When Mn5O8 (#166) (double counting: following, kelvin: 600) is calculated with PBEsol+DMFT at 600 K, the magnetic-ion PDOS normalized to the total DOS at the poorer DMFT gap edge (0 when the gap is absent or determined by a wide band) is 50 %.
We ran r²SCAN fit to orders on RbMnCrF6 (#216) (transition: Curie) and found that its mean-field TC from exchange constants fitted to the energies of magnetic configurations is 116 K, its Curie-Weiss temperature from energy mapping is 101 K, its magnon bandwidth from energy mapping is 35 meV and its spin stiffness D (fit to magnetic orderings) is 32 meV Å². Measurements on RbMnCrF6 (RbNiCrF6 type, Fd-3m) find a Curie-Weiss temperature of -73.9 K.
We ran r²SCAN+rVV10 on Ba2SrBN3 (P4/mmm) and found that its formation enthalpy is -1.09 eV per atom.
We ran PBE on LuBiO4 (#166) and found that its total magnetic moment per atom is 0.00 Bohr magnetons per atom.